According to r2SCAN shifted to the HSE06 gap, SrGe₂O₅ (space group C2/c, No. 15) has a refractive index at 589 nm in a direction 11° from the a axis of 1.83, an index of refraction along b at a wavelength of 589 nm of 1.87 and a 589 nm refractive index for polarization 34° off the c-axis of 1.87. At the DFT (r2SCAN) level, BaRhIrSi₂ (space group I4̄m2, No. 119) shows an atomic volume of 21 A^3/atom. According to DFT (r2SCAN), Yb₂BeSi₂O₇ (space group P4̄2₁m, No. 113) has a ΔE_hull of 16 meV/atom, a cohesive energy of 6.25 eV atom⁻¹, a theoretical density of 6.27 g/cc and an energy of formation including the spin-orbit interaction of -3.143 eV atom⁻¹. At the DFT (r2SCAN) level, TiCo4Ga (space group F-43m) shows a number of electrons in occupied 4p states per Ga atom of 2.8 and a centre of gravity of the occupied Ga 4p states with respect to the Fermi energy of -3.90 eV. At the r2SCAN+U+rVV10 level, WHBr₆ (space group P1̄, No. 2) shows a shortest H–Br bond length of 1.71 Å and a shortest W–Br bond length of 2.46 Å. According to DFT (r2SCAN), Sr₂RhPd₃In₄ (space group P4̄m2, No. 115) has an interband contribution to ε2 at 0.5 eV of 110, an interband contribution to ε2 at 0.75 eV of 57, an interband contribution to ε2 at 1 eV of 34, an interband contribution to ε2 at 1.25 eV of 26, an interband contribution to ε2 at 1.5 eV of 18 and an interband contribution to ε2 at 2 eV of 10. At the DFT (r2SCAN) level, LaRuCu (space group Imma) shows a real relative permittivity (n² − k²) at 633 nm of -0.91 and a dielectric loss factor ε″ at 633 nm wavelength of 24. According to r2SCAN+U, BaMg₃₀CoO₃₂ (space group P4/mmm, No. 123) has a mean Bader basin volume V_Bader of Ba of 18.1 Å^3, a mean Bader basin volume V_Bader of Mg of 4.6 Å^3, a mean Bader basin volume V_Bader of Co of 8.8 Å^3 and a mean Bader basin volume V_Bader of O of 14.4 Å^3. According to r2SCAN+U, Sr2CuRh3O8 (space group Cm) has an atomic volume of 14 A^3/atom. According to DFT (r2SCAN), Hf₂AgAu (space group P4mm, No. 99) has a plasma energy ħω_p of 4.21 eV, a Fermi-surface rms average of vF of 5.15 ×10⁵ m/s, a figure of merit ρ0λ of 15.4 ×10⁻¹⁶ Ω m², a smallest intraband plasma frequency of 3.61 eV, a largest principal value of ωp of 4.48 eV and a best-axis ρλ of 13.4 ×10⁻¹⁶ Ω m². According to r2SCAN+rVV10, Ba₄SnI₄ (space group C2/m, No. 12) has a shortest Ba–Sn bond length of 3.33 Å and a shortest Ba–I bond length of 3.51 Å. According to DFT (r2SCAN), CaMgNi (space group P6̄2m, No. 189) has a mean Bader effective charge QB of Ca of 1.26 e, a mean Bader effective charge QB of Mg of 1.19 e and a mean Bader effective charge QB of Ni of -2.45 e.